Computed values

Crystal & Symmetry & System & Theory & Result \\
\hline
TaVW & Imma & (103) surface & r2SCAN meta-GGA & surface energy 3.42 J/m² \\
AgCd$_{2}$AlSe$_{4}$ (silver cadmium aluminum selenide) & I$\bar{4}$2m & - & DD-r2SCANH with spin-orbit coupling & calculated band gap 2.18 eV \\
La$_{16}$Cu$_{15}$CdSb$_{32}$ (lanthanum copper cadmium antimonide) & I$\bar{4}$2m & ISPIN = 1 & r2SCAN+rVV10 & calculated band gap 0.00 eV \\
ordered ZnSe$_{0.8}$S$_{0.2}$ & I$\bar{4}$ & - & r2SCAN meta-GGA & bulk modulus 68 GPa \\